Simulation summary

| compound | system | theory | remark | result |
|---|---|---|---|---|
| a-In-Zn-O (cation ratio In:Zn = 5:1) | O atom (bonded to 3 In and 1 Zn; 3.24 Å from the defect) at an O vacancy holding two H (charge +2; as one H on metal and a hydroxyl; the missing O was bonded to 3 In; nearest metals In at 2.0 Å, In at 2.3 Å, In at 2.7 Å, Zn at 2.8 Å and In at 3.5 Å) | LAK on r2SCAN geometries | such values missed their lab check; a learned potential made the glass | C_Q(¹⁷O) -2.46 MHz |
| amorphous In-Ga-Zn-O (In:Ga:Zn = 1:3:2) | O atom (bonded to 2 In and 2 Ga; 3.88 Å from the defect) at an O vacancy (charge +2; the missing O was bonded to 2 Ga and 1 Zn; nearest metals Ga at 2.0 Å, Zn at 2.2 Å, Ga at 2.2 Å, Ga at 2.9 Å and Ga at 2.9 Å) | HSE06 on r2SCAN geometries | such values missed their lab check; a learned potential made the glass | C_Q(¹⁷O) -2.75 MHz |
| a-Ga-Zn-O (cation ratio Ga:Zn = 1:5) | O atom (bonded to 1 Ga and 2 Zn; 3.04 Å from the defect) at an O vacancy holding one H (charge -1; as H on metal; the missing O was bonded to 4 Zn; nearest metals Zn at 1.9 Å, Zn at 2.0 Å, Zn at 2.1 Å, Zn at 2.2 Å and Zn at 3.4 Å) | DFT-r2SCAN | such values missed their lab check; a learned potential made the glass; it may ionize in a larger cell; metals trap two of the electrons, and in HSE06 such forms are almost never as stable as charge +1 | C_Q(¹⁷O) 5.36 MHz; EFG asymmetry parameter η 0.18 |
| a-Ga-Zn-O (cation ratio Ga:Zn = 1:2) | O atom (bonded to 1 Ga and 2 Zn; 3.33 Å from the defect) at an O vacancy (charge +2; the missing O was bonded to 3 Zn; nearest metals Zn at 2.1 Å, Zn at 2.7 Å, Zn at 2.7 Å, Ga at 3.2 Å and Zn at 3.3 Å) | HSE06 on r2SCAN geometries | such values missed their lab check; a learned potential made the glass; includes a lasting rearrangement of the glass | C_Q(¹⁷O) 5.55 MHz |
| a-Ga-Zn-O (cation ratio Ga:Zn = 2:1) | O atom (bonded to 2 Ga and 1 Zn; 3.26 Å from the defect) at an O vacancy with one H 3.0 Å away (charge -1; as H on metal; the missing O was bonded to 2 Ga and 2 Zn; the metals nearest to the vacant site are Ga at 1.1 Å, Ga at 1.7 Å, Zn at 2.5 Å, Ga at 3.2 Å and Zn at 3.4 Å) | LAK on r2SCAN geometries | such values missed their lab check; a learned potential made the glass; metals trap two of the electrons; includes a lasting rearrangement of the glass | C_Q(¹⁷O) 5.76 MHz |
| amorphous In-Ga-Zn oxide (In:Ga:Zn = 2:1:3) | O atom (bonded to 1 In, 1 Ga and 2 Zn; to 1 In, 1 Ga and 3 Zn without the defect; 3.12 Å from the defect) at an O vacancy holding two H (charge +2; as one H on metal and a hydroxyl; the missing O was bonded to 2 In and 2 Zn; nearest metals In at 2.1 Å, In at 2.2 Å, Zn at 2.6 Å, Zn at 3.1 Å and Zn at 3.2 Å) | LAK on r2SCAN geometries | such values missed their lab check; a learned potential made the glass | C_Q(¹⁷O) 0.54 MHz |
| amorphous In-Ga-Zn-O (In:Ga:Zn = 2:3:1) | O atom (bonded to 1 In, 1 Ga and 2 Zn; to 1 Ga and 2 Zn without the defect; 3.22 Å from the defect) at an O vacancy holding two H (charge +2; as one H on metal and a hydroxyl; the missing O was bonded to 2 In and 1 Ga; nearest metals Ga at 1.8 Å, In at 2.1 Å, In at 2.5 Å, Ga at 2.9 Å and Zn at 3.1 Å) | LAK on r2SCAN geometries | such values missed their lab check; a learned potential made the glass | C_Q(¹⁷O) 2.07 MHz |
| a-In-Ga-O (cation ratio In:Ga = 1:2) | O atom (bonded to 3 Ga; 2.92 Å from the defect) at an O vacancy (charge 0; the missing O was bonded to 3 Ga; nearest metals Ga at 1.6 Å, Ga at 1.7 Å, Ga at 2.3 Å, Ga at 2.9 Å and Ga at 3.1 Å) | LAK on r2SCAN geometries | such values missed their lab check; a learned potential made the glass | C_Q(¹⁷O) 4.63 MHz |
| a-Ga-Zn-O (cation ratio Ga:Zn = 5:1) | O atom (bonded to 2 Ga and 1 Zn; 3.94 Å from the defect) at interstitial H (charge +1; as a hydroxyl; nearest metals Ga at 2.5 Å, Ga at 2.5 Å, Ga at 2.8 Å, Zn at 3.1 Å and Zn at 3.3 Å) | HSE06 on r2SCAN geometries | such values missed their lab check; a learned potential made the glass | C_Q(¹⁷O) 6.70 MHz |
| amorphous Ga2O3 | O atom (bonded to 3 Ga; 3.92 Å from the defect) at an O vacancy holding two H (charge +2; as one H on metal and a hydroxyl; the missing O was bonded to 3 Ga; nearest metals Ga at 1.8 Å, Ga at 1.9 Å, Ga at 2.3 Å, Ga at 3.0 Å and Ga at 3.7 Å) | LAK on r2SCAN geometries | such values missed their lab check; a learned potential made the glass | C_Q(¹⁷O) 6.70 MHz |
| amorphous Ga-Zn oxide (Ga:Zn = 1:1) | O atom (bonded to 3 Ga at 1.86 to 1.90 Å) (the lower in coupling of 2 such), defect-free, quenched sample 3 | r2SCAN with semicore states | such values missed their lab check; a learned potential made the glass | C_Q(¹⁷O) 5.91 MHz |
| amorphous In-Ga-Zn oxide (In:Ga:Zn = 1:4:1) | O atom (bonded to 2 In, 1 Ga and 1 Zn; 3.59 Å from the defect) at interstitial H (charge -1; as H on metal; nearest metals Ga at 1.6 Å, Zn at 2.4 Å, Ga at 2.8 Å, Zn at 2.9 Å and Ga at 3.0 Å) | LAK on r2SCAN geometries | such values missed their lab check; a learned potential made the glass; usually not the lowest form at this charge | C_Q(¹⁷O) 1.94 MHz |
| a-In-Zn-O (cation ratio In:Zn = 1:3) | O atom (bonded to 1 In and 3 Zn; 3.05 Å from the defect) at an O vacancy (charge +2; the missing O was bonded to 1 In and 3 Zn; nearest metals Zn at 2.2 Å, Zn at 2.4 Å, Zn at 2.4 Å, In at 2.6 Å and Zn at 3.1 Å) | DFT-r2SCAN | such values missed their lab check; a learned potential made the glass | C_Q(¹⁷O) 3.00 MHz; EFG asymmetry parameter η 0.88 |
| a-In-Zn-O (cation ratio In:Zn = 1:5) | O atom (bonded to 5 Zn; to 4 Zn without the defect; 3.59 Å from the defect) at interstitial H (charge +1; as a hydroxyl; nearest metals Zn at 2.4 Å, Zn at 2.4 Å, Zn at 2.5 Å, Zn at 2.8 Å and Zn at 2.8 Å) | LAK on r2SCAN geometries | such values missed their lab check; a learned potential made the glass; the sign means little, as η is near 1 | C_Q(¹⁷O) -2.55 MHz |
| amorphous In-Ga-Zn-O (In:Ga:Zn = 3:2:1) | O atom (bonded to 1 In, 1 Ga and 2 Zn; 2.92 Å from the defect) at interstitial H (charge -1; as H on metal; nearest metals Zn at 1.7 Å, Zn at 1.8 Å, Ga at 3.1 Å, Zn at 3.1 Å and Ga at 3.2 Å) | DFT-r2SCAN | such values missed their lab check; a learned potential made the glass; usually not the lowest form at this charge | C_Q(¹⁷O) 1.64 MHz; EFG asymmetry parameter η 0.60 |
| amorphous In-Ga-Zn-O (In:Ga:Zn = 1:1:4) | O atom (bonded to 1 In and 3 Zn; 3.54 Å from the defect) at an O vacancy (charge +2; the missing O was bonded to 1 Ga and 3 Zn; nearest metals Ga at 1.8 Å, Zn at 2.0 Å, Zn at 2.3 Å, Zn at 2.5 Å and Ga at 2.9 Å) | HSE06 on r2SCAN geometries | such values missed their lab check; a learned potential made the glass | C_Q(¹⁷O) -1.54 MHz |